Calculated properties

Task: estimate the PBEsol result for Sc5B2N7 (C2/m).
Answer: heat of formation -1.27 eV atom⁻¹